Computed values

Within ωB97M-V/SMD//B3LYP-D4 with no outer waters, [Mn(H<sub>3</sub>SiO<sub>4</sub>)(H<sub>2</sub>O)<sub>5</sub>]⁺(aq) (octahedral, sextet, ligand bound by 1 O, protonated at O ×3; ligand, in any protonation state: silicate) is found to have a Wiberg bond index between Mn and the ligand O atom of 0.26 and a Mn–OH₂ bond order (Wiberg) of 0.14.
Within ωB97M-V/SMD//B3LYP-D4 with no outer waters, [Mn(HO<sub>2</sub>)(OH)(H<sub>2</sub>O)<sub>4</sub>] in aqueous solution (octahedral, sextet, ligand bound by 1 O, protonated at O; ligand, in any protonation state: peroxide) is found to have a Wiberg bond index between Mn and the ligand O atom of 0.23, a bond order between manganese and coordinated OH⁻ from Wiberg analysis of 0.32, a lowest Mn–O(H2O) WBI of 0.11 and a maximum Mn–OH₂ Wiberg bond index of 0.12.